First-principles data

Compound & Space group & Case & Theory & Remark & Result \\
\hline
baddeleyite (zirconia) & - & Ga-Hf pair (GaZr–HfZr), 0 charge state, S = 1/2, symmetry close to C1 & r2SCAN on HSE06 geometries & a lower, rearranged state exists & net unpaired spin on all gallium atoms combined -0.01 electrons; net unpaired spin on all hafnium atoms combined 0.00 electrons; net unpaired spin on all oxygen atoms combined 1.04 electrons; net unpaired spin on all zirconium atoms combined -0.03 electrons \\
diffusion of the pair of substitutional S and a vacancy on Ir sites in bulk CsCl-type IrAl & - & - & GGA-PBEsol & not checked against measurements & E_mig 4.36 eV \\
a bilayer of PtSSe (Se-Pt-S from the bottom) on HfS2 in AbC BaC stacking & - & sites lettered from the bottom, anions in capitals, strained to a common lattice & rev-vdW-DF2 & not checked against measurements & dipole potential step (upper vacuum relative to lower vacuum) -823.0 mV; interlayer shear frequency ω_S in the rigid-layer model 11.2 cm⁻¹; layer-breathing phonon frequency with the layers treated as rigid 27.1 cm⁻¹ \\
unmodified NiAl (110) surface & - & ordered monolayer of the sulfonic acid C4H10O3S (R-SO3H → RSO3* + ½ H2, R = butyl), 4.33 molecules/nm², 1 per cell & optB88-vdW on rev-vdW-DF2 geometries & this kind of calculation missed its lab check; such changes were mostly too negative; noisy by about 0.05 eV & work function shift relative to the uncoated surface -1.37 eV \\
Si-H bond oxidation of Si(OH)3-H by H2O2/HF in water & - & 3 extra waters included explicitly, relative to the preassociated etchant at 1 M, multistep oxidation path & ωB97M-V/C-PCM//B3LYP-D4 & this method missed its lab check & ΔG‡(25 °C, largest rise from reactants or any earlier minimum) 118.8 kJ mol⁻¹; common logarithm of the transition-state theory (TST) rate per bond per second with 1 molar pre-associated etchant at 25 °C -8.0 \\
aqueous cleavage of the Si-O bond of Si(OSiH3)2(OH)-OH (a cluster model of SiO2) by OH⁻ & - & 3 additional explicit water molecules, 1 M etchant, associative mechanism & ωB97M-V/C-PCM//B3LYP-D4 & this method missed its lab check; the change with temperature is unreliable & log10 of the Eyring rate constant per bond (s⁻¹) at 80 °C and 1 M etchant 4.8 \\
alpha-cristobalite SiO2 (101) surface, single silanol coverage 4.9 /nm² & - & reaction O-H* + CoCp(CO)2 → O-Co(CO)2* + CpH (first ligand exchange), surface cell area 1.63 nm² & rev-vdW-DF2//r2SCAN+rVV10 & r2SCAN+rVV10 missed its lab check on barriers; a spin crossing wasn't calculated & energy barrier measured from the adsorbed state 1.79 eV; apparent activation energy (TS relative to the separated reactants) 1.10 eV; reverse activation energy from the adsorbed products 0.64 eV; maximum uphill energy along the full pathway through desorption, from any state to any later one 2.70 eV \\
OH⁻-induced splitting of Ti(OH)3-OTi(OH)3 (TiO2 model cluster) at its Ti–O bond under aqueous conditions & - & 2 additional explicit water molecules, 1 M etchant, hydrolysis & B3LYP-D4/C-PCM & this method missed its lab check; the metal has fewer neighbors than in many solids, so may react far more easily than its film; the metal may hold too few waters; ωB97M-V's barriers on metals are below measured ones; forms with a further bridge, which can be much lower, were left out & Gibbs free energy increase at 25 °C between the two points that define the ωB97M-V barrier 42.2 kJ mol⁻¹ \\
monoclinic hafnium oxide & P2_1/c & In-N pair (InHf–NO), charge -1, spin 1/2, on the O site with 3 Hf at a mean 2.08 Å, about C1 symmetry, nucleus: O with 3 Hf at 2.04 to 2.14 Å, 2.81 Å from the atom with the most spin & PBEsol on HSE06 geometries & this charge is never the stable one & isotropic ¹⁷O HFCC -7.05 MHz; axial component of the ¹⁷O hyperfine tensor, (A∥ − A_iso)/2 -6.77 MHz; ¹⁷O NQCC -0.64 MHz; net unpaired spin inside the atomic Voronoi polyhedron 0.043 electrons \\
wurtzite aluminum nitride & P6_3mc & substitutional Cd impurity at the Al site (CdAl), charge +1, spin 1, about C1 symmetry, nucleus: Al with 4 N at 1.88 to 1.90 Å, 1.9 Å from the atom with the most spin, mean of 2 alike & r2SCAN on HSE06 geometries & - & ²⁷Al nuclear quadrupole coupling constant (NQCC) 4.12 MHz; net unpaired spin inside the atomic Voronoi polyhedron -0.002 electrons \\
amorphous Al2O3 on amorphous InGaZn4O7 & - & Zn atom (bonded to 3 O at 1.97 to 2.16 Å and 1 Zn at 2.81 Å; 1.8 Å from the defect's centre; 2.9 Å into the amorphous InGaZn4O7 from the interface) at an O vacancy (charge 0; 2.2 Å into the amorphous InGaZn4O7 from the interface) in a stack & PBEsol ΔSCF on HSE06 geometries & atoms' shifts narrowly missed their lab check; one small model of the interface & Zn 2p BE shift vs. the same atom without the defect 0.14 eV; initial-state component of the Zn 2p CLS vs. the same atom in the defect-free cell 0.68 eV; screening part of the defect-induced Zn 2p core-level shift (same atom, with vs. without the defect) -0.54 eV \\
alpha-quartz GeO2 & P3121 & interstitial Ag & HSE & a lower state may be missing; this method missed its lab check & most positive thermodynamically stable charge state 2 e; minimum stable charge q_min 0.00 e \\